compound & space group & system & method & remark & result \\
\hline
HfZr3P4 & Pm-3m & Sb substituting for P (next to 2 Hf and 4 Zr), 1 in 16 & DFT (LDA) & - & N(E) within ~0.4 eV of E$_F$ 0.460 states/eV per atom \\
Zr$_2$PdAl & P4/mmm, no. 123 & - & OFR2 & doubtful: it includes the strain energy of another functional's geometry & enthalpy of formation -0.54 eV/atom \\
Zr$_4$NbPd$_3$ & P4/mmm, no. 123 & - & DFT-HSE06 & doubtful: it includes the strain energy of another functional's geometry & enthalpy of formation -0.49 eV/atom \\
ScTi$_2$InC & P4/mmm, no. 123 & neutral C-site vacancy (V$_\text{C}$), cell size N$_{atoms}$ = 30 & r²SCAN+SOC & - & N(E) within ~0.4 eV of E$_F$ 0.799 states/eV per atom \\
Li$_4$CuNCl$_2$ & Immm, no. 71 & - & r²SCAN+D3(BJ) & - & average volume per atom 15.1 Å³/atom \\
ordered Ge$_{0.125}$Si$_{0.875}$ & Pmn2$_1$, no. 31 & - & DFT-HSE06 & - & calculated largest E$_g$ near the Fermi energy 1.087 eV; calculated HOMO-LUMO energy gap ΔE$_{HL}$ 1.087 eV \\
Cs2SnBr3ClI2 & Fmm2 & - & SCAN+rVV10 & doubtful: it includes the strain energy of another functional's geometry & enthalpy of formation -1.51 eV/atom \\
MnAu$_4$Ag & P4/mmm, no. 123 & - & DFT-PBEsol & not the ground state & net spin moment 0.70 μB/atom \\
LaBiO$_3$ & R-3, no. 148 & - & HSE12 & - & calculated largest E$_g$ near the Fermi energy 4.385 eV; calculated HOMO-LUMO energy gap ΔE$_{HL}$ 4.385 eV \\
Zr$_2$Sn & I4/mmm, no. 139 & neutral Zr interstitial (Zr$_\text{i}$), supercell size: 27 atoms, chemical potential limit: Sn-rich & DFT-HSE06 & doubtful: it includes the strain energy of another functional's geometry & formation energy 6.07 eV \\
LaLuCu$_2$O$_2$Se$_2$ & P4mm, no. 99 & neutral O-site vacancy (V$_\text{O}$), cell size N$_{atoms}$ = 32 & DFT-r2SCAN & - & mean outward NN displacement Δr around the defect 0.041 Å; largest host-atom relaxation distance 0.064 Å \\
Pt$_3$Cu$_2$In & C2/m, no. 12 & - & WC & - & N(E) within ~0.4 eV of E$_F$ 0.403 states/eV per atom \\
NbNi2Zn3 & P4/mmm & Al substituting for Ni, 1 in 8 & MACE-MPA-0 (machine-learned potential) & - & substitution energy E$_{sub}$ 0.24 eV \\
Pd$_2$Ni(100) slab & I4/mmm, no. 139 & 6.8 Å thick film & DFT-PBEsol & - & N(E) within ~0.2 eV of E$_F$ 1.701 states/eV per atom; spin polarization near E$_F$ -69.12 %; maximum local spin moment 0.978 μB \\
trigonal cesium hexachlorocerate(IV) & P-3m1, trigonal & (0001) surface plane, 18.0 Å film & DFT-HSE06 & - & surface energy γ 0.04 J/m^2 \\
IrRh$_2$Co$_3$Ni$_2$ & C2/m, no. 12 & - & DFT (LDA) & - & N(E) within ~0.4 eV of E$_F$ 1.531 states/eV per atom; spin polarization near E$_F$ -24.32 %; maximum local spin moment 1.472 μB \\
Nb5Al & C2/m & Sn substituting for Al, 1 in 4 & r²SCAN+D3(BJ)+SOC & - & substitution energy E$_{sub}$ -0.06 eV \\
HfTa$_3$C$_4$ & I4/mmm, no. 139 & neutral Ta-site vacancy (V$_\text{Ta}$) (site 2 of 2), vs. pure elements, 32 atoms/cell & DFT-PBEsol & - & formation energy 5.35 eV \\
Ba$_2$Cd$_2$As$_3$ & C2/m, no. 12 & neutral As-site vacancy (V$_\text{As}$) (7-fold site), cell size N$_{atoms}$ = 42 & DFT-PBEsol & doubtful: the moment doesn't fit the electron count, so bands are partly filled on this k-mesh & total magnetization of the cell 0.530 μB; maximum local spin moment 0.016 μB \\
KNa$_2$ScI$_6$ & R3, no. 146 & neutral I-site vacancy (V$_\text{I}$) (site 1 of 2), cell size N$_{atoms}$ = 30 & DFT-PBEsol & - & total magnetization of the cell 1 μB; maximum local spin moment 0.339 μB \\
D019 Fe$_3$Ge(10-11) slab & P6$_3$/mmc, no. 194 & 9.0 Å thick film & DFT-PBEsol & - & nearest-neighbor distance averaged over all atoms 2.418 Å; distance between the top and bottom atomic planes of the slab 8.107 Å; min. internuclear distance 2.357 Å \\
V$_2$MoAl & Ama2, no. 40 & - & DFT-r2SCAN & - & N(E) within ~0.4 eV of E$_F$ 1.070 states/eV per atom \\
CaV$_2$O$_6$(001) slab & C2/c, no. 15 & 5.6 Å thick film & r²SCAN+D3(BJ) & - & calculated band gap 3.08 eV \\
ordered Ta$_{0.5}$Nb$_{0.5}$W & Pmmm, no. 47 & neutral Ta-site vacancy (V$_\text{Ta}$), cell size N$_{atoms}$ = 32 & DFT-PBEsol & - & N(E) within ~0.4 eV of E$_F$ 0.715 states/eV per atom \\